Computed values

* Fe$_{6}$IrRu (P$\bar{6}$m2), 1 + 1 superlattice: r2SCAN (remark: doubtful: a missing or small moment may come from starting with too little spin, or none) formation energy 0.5 eV per atom